DFT-PBE gives As_S (site 3 of 5) in S5 Se1 Zn6 (space group P3m1) (1/20 substitution) (remark: doubtful: the moment doesn't fit the electron count, so bands are partly filled on this k-mesh) a calculated widest gap near the Fermi level of 1.311 eV and a calculated gap between filled and empty levels of 0.000 eV. Measurements on Mg0.5Zn0.5O (alloy) find a band gap of 4.5 eV (film). HSE06+D3(BJ) gives ordered Mg0.5Zn0.5O (space group C2/m) a calculated widest gap near the Fermi level of 4.054 eV and a calculated gap between filled and empty levels of 4.054 eV.